{"formula": "(0 1 0) CsVSSe2 surface", "sg": "#2", "case": "6.6 Å thick layer", "xc": "PBEsol", "surface energy γ [J/m2]": 0.2}